DFT results

ZnCd₂S₂Te in Cm
functional: PBEsol
ΔE_mix vs. Imm2 Zn₃S₂Te and Imm2 Cd₃S₂Te: 12.12 meV per atom

ZnCd5S4Te2 in P1
functional: WC
remark: doubtful: it includes the strain energy of another functional's geometry
ΔE_mix vs. Imm2 Zn₃S₂Te and Imm2 Cd₃S₂Te: 5.564 meV per atom